DFT results

LAK with a full core hole on r2SCAN geometries run on low-density a-InGaZnO4 model with ρ = 4.75 g·cm⁻³, O atom (neighbours Ga at 1.84 Å (which has 4 O), Ga at 1.84 Å (4 O), In at 2.18 Å (5 O)), defect-free, quenched sample 2, 1 eV broadening, energy scale calibrated to ZnO's measured peak (remark: not checked against measurements; a learned potential made the glass) finished: σ_abs at the only O K-edge peak = 0.98 Mb